First-principles data

compound	space group	system	functional	result
MgWO4	I41/amd	temperature: 1200	PET-MAD corrected by r2SCAN, by classical dynamics	mean linear thermal expansion from 300 K to 1200 K in dynamics under a potential corrected by DFT 17.3 10⁻⁶/K
CsTa3O6(SeO3)2	P-3m1	-	PET-MAD corrected by r2SCAN	mean linear thermal expansion from 300 K to 1200 K in dynamics under a potential corrected by DFT 14.1 10⁻⁶/K; size of the mean linear thermal expansion from 300 to 1200 K 14.1 10⁻⁶/K; largest less least expansion among the cell's axes, from 300 K to 1200 K, in dynamics under a potential corrected by DFT 32.6 10⁻⁶/K